DFT results

Compound & Case & Functional & Shortest C–Ir bond length between adsorbate and surface [Å] & C–H bond length in the adsorbate [Å] & d_C–C of the adsorbed species [Å] \\
\hline
C$_{2}$H$_{4}$ adsorbed on I-precovered Ir(111) with 3.9 I atoms per nm² & 1.03 nm² cell & rev-vdW-DF2 & 2.14 & 1.10 & 1.50 \\